Calculated properties

Crystal, Space group, measured, Theory, Heat of formation [eV/atom]
Pd4PtCu, P2/m, -, DFT-r2SCAN, -0.06
monoclinic RbNaFeBr₄, P2₁, -, r²SCAN+U+rVV10, -1.42
tetragonal Ca₂Cu₄Ga₃Si, P-4m2, -, DFT-r2SCAN, -0.33
Cu3Au-type TiZn₃, -, -, DFT-r2SCAN, -0.23
tetragonal Ta₂Nb₂Mn, I4/mmm, -, DFT-r2SCAN, 0.00
CaLaAuSe3, Cmcm, -, r²SCAN+rVV10, -1.67
Hg2NBr, P63/mmc, "Hg2NBr (phase not stated): formation enthalpy 15 kcal/mol, or 0.163 eV/atom", r²SCAN+rVV10, 0.13
monoclinic RuBr₃F, P2/c, -, r²SCAN+rVV10, -0.66